DFT results

When a neutral germanium vacancy in Ge3Ta2Ti3 (No. 193) (32-atom cell, from the pure elements) is calculated with r²SCAN, the formation energy is 3.7 eV.
We ran HSE on Ta5W3 (P4/mmm) and found that its density of states within about 0.4 eV of the Fermi level is 0.762 states/eV per atom.